First-principles data

orthorhombic RuB (space group Immm), (010) surface, film 12.3 angstroms in thickness
functional: PBEsol
specific surface energy: 3.37 J m⁻²

monoclinic TiTaO4 (space group P2/c), (001) surface, film 5.0 angstroms in thickness
functional: r2SCAN+SOC
specific surface energy: 1.28 J m⁻²

monoclinic MgCdTe2 (space group C2/m), (010) surface, film 6.3 angstroms in thickness
functional: PBEsol
specific surface energy: 0.58 J m⁻²

hexagonal Mg2RhSi (space group P63/mmc), (10-10) surface, film 10.8 angstroms in thickness
functional: rev-vdW-DF2
remark: doubtful: it includes the strain energy of another functional's geometry
specific surface energy: 1.72 J m⁻²

trigonal InAlSbAs (space group P3m1), (11-20) surface, film 8.6 angstroms in thickness
functional: r2SCAN
specific surface energy: 0.53 J m⁻²

tetragonal CaPd2InGa (space group P4/nmm), (100) surface, film 6.5 angstroms in thickness
functional: PBEsol
specific surface energy: 1.00 J m⁻²

rhombohedral LaPdAuIn (space group R3m), (11-20) surface, film 9.4 angstroms in thickness
functional: HSE06
remark: doubtful: it includes the strain energy of another functional's geometry
specific surface energy: 0.97 J m⁻²

rhombohedral Ag2CuAl2 (space group R3m), (11-20) surface, film 5.7 angstroms in thickness
functional: SevenNet-l3i5 (machine-learned potential)
specific surface energy: 0.93 J m⁻²

orthorhombic Ba6PdAg5 (space group Cmmm), (010) surface, film 16.7 angstroms in thickness
functional: HSE06
remark: doubtful: it includes the strain energy of another functional's geometry
specific surface energy: 0.39 J m⁻²

orthorhombic V3W3Cr2 (space group Immm), (010) surface, film 4.3 angstroms in thickness
functional: HSE06
remark: doubtful: it includes the strain energy of another functional's geometry
specific surface energy: 3.44 J m⁻²

orthorhombic YRhGe (space group Pnma), (110) surface, film 7.2 angstroms in thickness
functional: HISS
remark: doubtful: it includes the strain energy of another functional's geometry
specific surface energy: 1.76 J m⁻²

tetragonal Sc2In3 (space group P4/m), (100) surface, film 10.6 angstroms in thickness
functional: PET-OMAD-S (machine-learned potential)
specific surface energy: 1.08 J m⁻²